DFT results

According to HSE06, Sr2PtH4 in I4/mmm has a lattice constant a of 3.842 Å, a lattice constant c of 14.04 Å, a density of 6.000 g/cm³ and a mean distance to the nearest neighbour of 2.093 Å. At the r2SCAN level, NiTiZn$_{5}$ in #123 (+0.8% biaxial strain parallel to (001)) shows a lattice constant a of 4.114 Å, a lattice constant c of 6.029 Å, a density of 7.053 g/cm³, a mean distance to the nearest neighbour of 2.500 Å, a shortest distance from Zn to its first shell of neighbours of 2.425 Å and a longest distance from Zn to its first shell of neighbours of 2.909 Å. At the r2SCAN level, scandium digermanide in #63 (-1.6% biaxial strain parallel to (001)) shows a lattice constant a of 3.799 Å, a lattice constant b of 14.84 Å, a lattice constant c of 3.824 Å, a density of 5.862 g/cm³, a mean distance to the nearest neighbour of 2.673 Å and a shortest distance from Sc to its first shell of neighbours of 2.780 Å. According to r2SCAN, Ti2Co3Si in P63/mmc has a lattice constant a of 4.784 Å, a lattice constant c of 7.296 Å, a density of 6.904 g/cm³ and a mean distance to the nearest neighbour of 2.419 Å. At the r2SCAN+D3(BJ) level, C14H4S12 in P-1 (-2% biaxial strain in the (001) plane) shows a lattice constant a of 6.035 Å, a lattice constant b of 6.254 Å, a lattice constant c of 12.41 Å, a density of 2.086 g/cm³, a mean distance to the nearest neighbour of 1.436 Å and a shortest distance from H to its first shell of neighbours of 1.083 Å. According to r2SCAN, Ni$_{2}$Si$_{3}$W in #26 (+0.75% biaxial strain parallel to (100)) has a lattice constant a of 3.409 Å, a lattice constant b of 8.707 Å, a lattice constant c of 5.222 Å, a density of 8.260 g/cm³, a mean distance to the nearest neighbour of 2.307 Å and a shortest distance from W to its first shell of neighbours of 2.499 Å. According to HSE06+D3, SOCl2 in P21/c (at 4 GPa) has a lattice constant a of 8.250 Å, a lattice constant b of 5.463 Å, a lattice constant c of 7.003 Å, a density of 2.548 g/cm³, a mean distance to the nearest neighbour of 1.738 Å and a shortest distance from O to its first shell of neighbours of 1.431 Å. According to r2SCAN, Ca$_{2}$Ga$_{2}$O$_{5}$ in #46 (-2% biaxial strain parallel to (001)) has a lattice constant a of 14.33 Å, a lattice constant b of 5.477 Å, a lattice constant c of 5.446 Å, a density of 4.656 g/cm³, a mean distance to the nearest neighbour of 1.962 Å and a shortest distance from Ca to its first shell of neighbours of 2.277 Å.